First-principles data

Formula  Space group  Case  Functional  Remark  Result
a regular Ge-Ge bond near the interface of nitrided GeO2 on Ge(001)  -  1.1 Å into the Ge from interface 2, total charge 0, reaction: among the atoms of Ge-Ge + H2O, a step that breaks Ge-Ge and O-H and forms Ge-H and Ge-H  HISS  one path at one site in one model; not checked against measurements  energy of the initial state relative to the neutral site alone and H2O in the gas 0.21 eV; energy of the final state relative to the neutral site alone and H2O in the gas 1.28 eV
rhombohedral indium gallium zinc oxide (ZnInGaO4)  No. 160  Mg_In defect, ordered model, q = +1, n_def = 1×10²⁰ cm⁻³, without phonon-carrier scattering  HSE06 (partly with r2SCAN force constants) + T-matrix and Boltzmann transport  the same calculation in r2SCAN missed its lab check on dopants that give free carriers; the defect's scattering is probably a little low; the real, disordered material conducts heat much less well  mean phonon-defect scattering rate from the force-constant change alone (0.5 THz) 0.056 ns⁻¹; mean phonon-defect scattering rate from the force-constant change alone (1 THz) 0.91 ns⁻¹; mean phonon-defect scattering rate from the force-constant change alone (1.5 THz) 5.6 ns⁻¹; mean phonon-defect scattering rate from the force-constant change alone (2 THz) 16 ns⁻¹; mean phonon-defect scattering rate from the force-constant change alone (3 THz) 62 ns⁻¹; mean phonon-defect scattering rate from the force-constant change alone (4 THz) 100 ns⁻¹
dissociation of RuOBr into RuO and Br in the gas phase  -  -  PBE0-D3(BJ)//ωB97X-D3(BJ)  not checked against measurements; a ground state's spin is unsure  bond dissociation energy at 0 K 3.10 eV
dissociative attachment (e + AlH → Al + H⁻, gas phase)  -  -  CCSD(T)//ωB97X-D3(BJ)  not checked against measurements  thermochemical threshold energy at 0 K 2.34 eV